With ωB97M-V/C-PCM//B3LYP-D4 with no outer waters and a literature proton hydration energy, we obtain for the acid dissociation [B(C2O4)(OH)(H2O)] ⇌ [B(C2O4)(OH)2]⁻ + H⁺ in water (ligand, in any protonation state: oxalate) (remark: the same calculation in ωB97M-V/SMD missed its lab check) a dissociation constant (pKa, 25 °C) of -9.1.
With PBE0-D3(BJ)/SMD//B3LYP-D4 with no outer waters and a literature proton hydration energy, we obtain for the acid dissociation [Mn(C4H4O6)(H2O)3] ⇌ [Mn(C4H3O6)(H2O)3]⁻ + H⁺ in water (ligand, in any protonation state: L-tartrate) (remark: the same calculation in ωB97M-V/SMD missed its lab check; the method's mean absolute error on like measurements is 4.1 log units) a dissociation constant (pKa, 25 °C) of 13.8.